Simulation summary

| compound | space group | system | method | remark | result |
|---|---|---|---|---|---|
| rhombohedral perovskite LaAlO3 | - | Bi on Al's site | DD-RSH-CAM | spin-orbit coupling matters here, and is left out; r2SCAN misplaces the host's 4f levels; the host's gap may be too wide | charge-state transition level (0/+2) referenced to the VBM 3.75 eV; charge-state transition level (0/+2) under the CBM 2.66 eV |
| wurtzite BeO | P63mc | interstitial Ag | DD-RSH-CAM | a lower state may be missing; the carriers may be the host's own; less sure for a partly filled d or f shell; a charge may not be stable; the host's gap may be too wide; this method missed its lab check | charge-state transition level (+2/+3) referenced to the VBM 1.02 eV; charge-state transition level (+2/+3) under the CBM 10.64 eV |
| InAlP2 | P-4m2 | Re on Al's site | hybrid DFT (HSE06) | spin-orbit coupling matters here, and is left out; less sure for a partly filled d or f shell | charge-state transition level (0/+1) referenced to the VBM 0.71 eV; donor ionization energy (0/+1) 1.56 eV; acceptor ionization energy (-1/0) 1.80 eV; charge-state transition level (-1/0) under the CBM 0.47 eV |
| diamond (carbon) | - | W_C defect, overall spin moment 0 μB when the defect charge is -2, 1 μB when it is -3 | DD-r²SCAN | an unsure charge correction | charge-state transition level (-3/-2) referenced to the VBM 5.28 eV; charge-state transition level (-3/-2) under the CBM 0.30 eV |
| Al7InN8 | Cm, no. 8 | Sr_In defect, chemically ordered alloy | hybrid DFT (HSE06) | the host's gap may be too narrow; not checked against measurements | charge-state transition level (0/+1) referenced to the VBM 0.74 eV; donor ionization energy (0/+1) 3.80 eV; acceptor ionization energy (-1/0) 1.48 eV; charge-state transition level (-1/0) under the CBM 3.06 eV |
| Al7GaN8 | Cm, no. 8 | Pb_Ga defect, chemically ordered alloy | G0W0@r²SCAN + r²SCAN relaxation energies | spin-orbit coupling matters here, and is left out; the host's gap may be too narrow; not converged with the cell's size; not checked against measurements | charge-state transition level (0/+1) referenced to the VBM 3.70 eV; acceptor ionization energy (-1/0) 3.94 eV |
| α-quartz silica | P3221, no. 154 | P_Si–P_Si center, overall spin moment 0 μB when the defect charge is +2, 1 μB when it is +1 | HISS | one charge is never the lowest (negative U); the pair isn't bound at some charges; this method missed its lab check | charge-state transition level (+1/+2) referenced to the VBM 5.61 eV; charge-state transition level (+1/+2) under the CBM 3.37 eV |
| Mo adatom on free-standing monolayer MoSi2N4 | - | - | rev-vdW-DF2 | such values missed their lab check | charge-state transition level (0/+1) referenced to the VBM 0.80 eV; donor ionization energy (0/+1) 0.96 eV; Fermi-level position of the +1/0 charge-state transition, with the vacuum level as zero -4.78 eV |
| hexagonal La2O3 | P-3m1 | C on La's site, net spin 2 μB at charge -3 and 1 μB at charge -4 | DD-r²SCAN | the same atoms are lower as another defect | charge-state transition level (-4/-3) referenced to the VBM 4.85 eV; charge-state transition level (-4/-3) under the CBM 1.19 eV |
| an adatom of Nb on free-standing monolayer 2H-MoS2 | - | - | r²SCAN+rVV10 | the same atoms are lower as another defect; such values missed their lab check | charge-state transition level (0/+1) referenced to the VBM 0.83 eV; donor ionization energy (0/+1) 0.94 eV; Fermi-level position of the +1/0 charge-state transition, with the vacuum level as zero -5.33 eV; acceptor ionization energy (-1/0) 2.13 eV; charge-state transition level (-1/0) under the CBM -0.37 eV; Fermi-level position of the 0/-1 charge-state transition, with the vacuum level as zero -4.03 eV |
| 2H-molybdenum diselenide | - | Ca_Mo defect | DD-RSH-CAM | - | acceptor ionization energy (-1/0) 0.26 eV; charge-state transition level (-1/0) under the CBM 1.12 eV; charge-state transition level (-2/-1) referenced to the VBM 0.94 eV; charge-state transition level (-2/-1) under the CBM 0.45 eV |
| wurtzite InN | P63mc | Au on In's site | DD-RSH-CAM + a hydrogenic model with r²SCAN's band mass | an unsure finite-size correction; spin-orbit coupling matters here, and is left out; less sure for a partly filled d or f shell; this method missed its lab check | charge-state transition level (+1/+2) referenced to the VBM 0.66 eV; charge-state transition level (+1/+2) under the CBM 0.02 eV; charge-state transition level (0/+1) referenced to the VBM 0.68 eV; donor ionization energy (0/+1) 0.00 eV |